Computed values

Crystal & Theory & Result \\
\hline
cubic CdS(110) grown on rhombohedral RbLaS₂(10-14) & r2SCAN+rVV10 & work of separation per unit area 0.663 J m⁻²; shortest interatomic distance across the interface 2.63 Å; interfacial dipole energy 1.72 eV \\
Fm$\bar{3}$m Rh$_{2}$P(110)/P$\bar{4}$3m Cu$_{3}$TaSe$_{4}$(110) junction & r2SCAN+rVV10 & shortest interatomic distance across the interface 2.26 Å; interfacial dipole energy 0.480 eV \\